Ir3MnRb2O12 (space group No. 166) was studied in r2SCAN meta-GGA, where its 4p orbital population per Rb atom (occupied states) equals 6.0, its occupied Rb 4p band centre relative to E_F equals -9.63 eV, its 3d orbital population per Mn atom (occupied states) equals 4.8, its occupied Mn 3d band centre relative to E_F equals -3.66 eV, its 5d orbital population per Ir atom (occupied states) equals 6.1 and its occupied Ir 5d band centre relative to E_F equals -5.03 eV.
inverse spinel Co2NiO4 (space group No. 91) was studied in r2SCAN+U, where its average Bader volume per Ni atom equals 7.7 Å3, its average Bader volume per Co atom equals 8.9 Å3 and its average Bader volume per O atom equals 10.6 Å3.